First-principles data

At the MS2 level, Pb<sub>3</sub>Ge<sub>5</sub> (#6) shows a formation enthalpy of 0.22 eV per atom.

At the PBEsol level, NbTaAg<sub>2</sub>O<sub>6</sub> (#148) shows a formation enthalpy of -1.99 eV per atom.

According to PBE, CrVLu<sub>2</sub>O<sub>6</sub> (#123) has a formation enthalpy of -2.50 eV per atom.

According to PBEsol, inverse perovskite InSc<sub>3</sub>C has a formation enthalpy of -0.73 eV per atom.